First-principles data

monoclinic Dy2Fe2Si2C (C2/m)
functional: r²SCAN
maximum ρλ over the transport axes: 70.6 ×10⁻¹⁶ Ω m²

monoclinic Hf2Zr3Ni2 (C2/m)
functional: r²SCAN
maximum ρλ over the transport axes: 21.2 ×10⁻¹⁶ Ω m²